Simulation summary

monoclinic Li2NaH3N2 (Pm, #6), carbon incorporated on the nitrogen sublattice (C_{N}) (4-fold site), substitution level 1/8 / DFT-LDA / computed E_LUMO − E_HOMO: 0.127 eV
Mo3InS3 (P63/m) / HSE06 hybrid DFT (remark: doubtful: the k-mesh, or the interpolation on it, may be too coarse) / computed E_LUMO − E_HOMO: 0.149 eV
TaTe4 (P4/mcc), W substituting for Ta, 1 in 8 / PBEsol+U / computed E_LUMO − E_HOMO: 0.000 eV
monoclinic SnGeS2Se2 (P21/m, #11), silicon incorporated on the tin sublattice (Si_{Sn}), substitution level 1/4 / optB86b-vdW / computed E_LUMO − E_HOMO: 0.132 eV
hexagonal ordered Sn0.25Ge0.75 (P-6m2, #187) / HSE06 hybrid DFT / computed E_LUMO − E_HOMO: 0.028 eV
tetragonal AlAg2BO4 (I-4, #82), lead incorporated on the aluminum sublattice (Pb_{Al}), substitution level 1/4 / DD-RSH-CAM / computed E_LUMO − E_HOMO: 1.597 eV / total spin magnetic moment of the cell: 1 μB / maximum spin magnetic moment on a single atom: 0.163 μB
monoclinic SnSi2Ge3 (Pm, #6), gallium incorporated on the silicon sublattice (Ga_{Si}) (site 4 of 4), 25% Ga substitution / HSE06 hybrid DFT / computed E_LUMO − E_HOMO: 0.000 eV
monoclinic FeRuSr2O6 (C2/m, #12), neutral iron vacancy defect (Vac_{Fe}), 40-atom supercell / r²SCAN+rVV10 / computed E_LUMO − E_HOMO: 0.000 eV
rhombohedral RhRuSr2O6 (R-3, #148), neutral hydrogen interstitial defect (H_{i}), 30-atom supercell / r²SCAN+D3(BJ)-ATM / computed E_LUMO − E_HOMO: 0.057 eV
tetragonal TaSrNO2 (P4mm, #99), neutral tantalum vacancy defect (Vac_{Ta}), 30-atom supercell / DD-RSH-CAM / computed E_LUMO − E_HOMO: 1.859 eV / maximum spin magnetic moment on a single atom: 2.537 μB
monoclinic ordered In0.75Ga0.25As (Cm, #8), aluminum incorporated on the gallium sublattice (Al_{Ga}) (site 1 of 2), substitution level 1/6 / SOGGA11 / computed E_LUMO − E_HOMO: 0.037 eV
roquesite (InCuS2), bismuth incorporated on the sulfur sublattice (Bi_{S}), substitution level 1/16 / DFT (PBEsol) / computed E_LUMO − E_HOMO: 0.000 eV